| Crystal | Space group | Case | Functional | Remark | Result |
|---|---|---|---|---|---|
| ordered Ta0.75Nb0.25C | P-6m2 | neutral Ta-on-Nb antisite defect, 32 atoms per supercell | r2SCAN | - | DOS near E_F (about ±0.4 eV) 0.379 states/eV per atom |
| C1 Ge2 Si2 | Cm | - | r2SCAN | - | DOS near E_F (about ±0.4 eV) 0.114 states/eV per atom |
| bcc niobium | - | Ti substitutional, 1 out of 32 | LDA | - | DOS near E_F (about ±0.4 eV) 1.412 states/eV per atom |
| NiSi | Pmmn | neutral Si-on-Ni antisite, 32-atom cell | PBEsol | - | DOS near E_F (about ±0.4 eV) 0.362 states/eV per atom |
| ordered W0.5Mo0.5Al5 | P312 | neutral Al vacancy (site 5 of 5), 36 atoms per supercell | PBE | - | DOS near E_F (about ±0.4 eV) 0.284 states/eV per atom |
| Cu3Ge | P-6m2 | - | PBEsol | doubtful | DOS near E_F (about ±0.4 eV) 0.277 states/eV per atom |
| Ag6InSn | P4/mmm | - | WC | doubtful: the k-mesh, or the interpolation on it, may be too coarse | DOS near E_F (about ±0.4 eV) 0.261 states/eV per atom |
| Ru-Rh compound Ru3Rh | Imm2 | - | PBE+SOC | - | DOS near E_F (about ±0.4 eV) 0.992 states/eV per atom |
| epsilon-AuSn2 | - | neutral Sn-on-Au antisite defect, 24 atoms per supercell | PW91 | - | DOS near E_F (about ±0.4 eV) 0.372 states/eV per atom |
| Ni-Ag-In compound Ni5AgIn6 | Pmmm | Cd dopant on an In site (next to 2 Ag and 4 Ni), 16.7% Cd doping | PBE | - | DOS near E_F (about ±0.4 eV) 0.578 states/eV per atom |
| La-Au-Sn compound LaAuSn | P63mc | with +1.2% equibiaxial strain applied parallel to (0001) | PBE | - | DOS near E_F (about ±0.4 eV) 0.210 states/eV per atom |
| pyrite-type NiS2 | Pa-3 | - | PBE | - | DOS near E_F (about ±0.4 eV) 0.717 states/eV per atom |
| PtPd2NiSi4 (platinum palladium nickel silicide) | Pm | - | PBE | - | DOS near E_F (about ±0.4 eV) 0.267 states/eV per atom |
| molybdenum(VI) oxide | Pm-3m | neutral O vacancy, 32 atoms per supercell | AM05 | - | DOS near E_F (about ±0.4 eV) 0.154 states/eV per atom |
| Sn2Si3C4Ge | Cm | N substituting for C (next to 4 Sn), 1 in 12 | r2SCAN | - | DOS near E_F (about ±0.4 eV) 0.146 states/eV per atom |
| S2 Se2 Ta1 W1 | P3m1 | Bi dopant on a Ta site (next to 3 S and 3 Se), 1 out of 6 | optB88-vdW | - | DOS near E_F (about ±0.4 eV) 0.314 states/eV per atom |
| Fe2CoMn2 | I4mm | Pd substituting for Mn (8-fold site), 1 in 10 | PBEsol | - | DOS near E_F (about ±0.4 eV) 1.197 states/eV per atom; spin polarization around the Fermi energy 29.05 %; total magnetic moment per cell 42.95 μ_B; largest single-site spin moment (m_max) 2.411 μ_B |
| ordered PtS0.5SeTe0.5 | P3m1 | Cl dopant on a S site, 1 out of 4 | LDA | - | DOS near E_F (about ±0.4 eV) 0.326 states/eV per atom |
| C2 N3 Nb3 W2 | P3m1 | B dopant on a C site (site 1 of 2), 25% B doping | PBE | - | DOS near E_F (about ±0.4 eV) 0.257 states/eV per atom |
| ordered HgS0.2Te0.8 | R3m | Cl dopant on a Te site (site 3 of 4), 8.33% Cl doping | PBE | doubtful | DOS near E_F (about ±0.4 eV) 0.110 states/eV per atom |
| ordered YCI0.5Br0.5 | - | isolated sheet | PBEsol | - | DOS near E_F (about ±0.4 eV) 0.246 states/eV per atom; mixing enthalpy ΔH_mix with respect to YCI and YCBr in the same 2D structure 0.681 meV/atom |
| RuCoSi (ruthenium cobalt silicide) | P-62m | Ni dopant on a Ru site, 16.7% Ni doping | PBEsol | - | DOS near E_F (about ±0.4 eV) 1.082 states/eV per atom; spin polarization around the Fermi energy -20.80 %; largest single-site spin moment (m_max) 1.005 μ_B |
| TiNbC2 (titanium niobium carbide) | R-3m | W dopant on a Ti site, 1 out of 7 | PBEsol | - | DOS near E_F (about ±0.4 eV) 0.326 states/eV per atom |
| Zr2TiSe6 (zirconium titanium selenide) | C2/m | La dopant on a Zr site, 1 out of 6 | vdW-DF-cx | - | DOS near E_F (about ±0.4 eV) 0.254 states/eV per atom |
| Hf3 Se4 Te2 | P-3m1 | As dopant on a Te site, 1 out of 8 | PBE+D3(BJ) | - | DOS near E_F (about ±0.4 eV) 0.216 states/eV per atom |
| Ca1 Ge1 Si1 | R3m | Sb dopant on a Ge site, 25% Sb doping | r2SCAN | - | DOS near E_F (about ±0.4 eV) 0.329 states/eV per atom |
| C1 Hf1 N3 Zr3 | P3m1 | F dopant on a C site, 1 out of 4 | r2SCAN | - | DOS near E_F (about ±0.4 eV) 0.253 states/eV per atom |
| Ti-Cu-Al compound Ti3Cu2Al2 | I4mm | - | r2SCAN | - | DOS near E_F (about ±0.4 eV) 0.636 states/eV per atom |
| W2MoSi6 (tungsten molybdenum silicide) | Fmmm | - | PBEsol | - | DOS near E_F (about ±0.4 eV) 0.125 states/eV per atom |
| Be4NiSi (beryllium nickel silicide) | F-43m | - | LDA | doubtful | DOS near E_F (about ±0.4 eV) 0.253 states/eV per atom |
| TiNbS4 | Cmmm | N substituting for S (next to 2 Nb and 1 Ti), 1 in 16 | r2SCAN | - | DOS near E_F (about ±0.4 eV) 0.366 states/eV per atom |
| zirconium carbosulfide MAX phase | P63/mmc | N dopant on a S site, 25% N doping | r2SCAN | doubtful: the average over energy may be far from the value at the Fermi level itself, and can even change the other way | DOS near E_F (about ±0.4 eV) 0.225 states/eV per atom |